overall reaction ZrBr4(g) + 4 SiH3N(CH3)2(g) = ZrSi2(s) + 4 CH3NCH2(g) + 2 SiBr2(g) + 8 H2(g); rev-vdW-DF2 (remark: this method missed its lab check, putting depositions too far uphill); reaction energy (electronic) 8.60 eV; thermodynamic driving force as ΔG of reaction at 200 °C, each gas at 1 bar 2.17 eV; thermodynamic driving force as ΔG of reaction at 300 °C, each gas at 1 bar 1.05 eV; thermodynamic driving force as ΔG of reaction at 400 °C, each gas at 1 bar -0.09 eV
the reaction Co(acac)2(g) + 3 HCHO(g) → Co(s) + 3 C2H2(g) + 7 CO(g) + 7 H2(g), acac: acetylacetonate; optB88-vdW//rev-vdW-DF2 (remark: this method missed its lab check, putting depositions too far uphill); reaction energy (electronic) 13.96 eV; thermodynamic driving force as ΔG of reaction at 200 °C, each gas at 1 bar 3.20 eV; thermodynamic driving force as ΔG of reaction at 300 °C, each gas at 1 bar 1.36 eV; thermodynamic driving force as ΔG of reaction at 400 °C, each gas at 1 bar -0.50 eV